{"formula": "Y12Ni6Pb", "sg": "Im-3, no. 204", "xc": "r2SCAN+rVV10", "remark": "the magnetic order is undecided", "maximum on-site magnetic moment [Bohr magnetons]": 0.08, "μ_0M_s [T]": 0.04, "magnitude of the spin polarization at the Fermi level [%]": 14}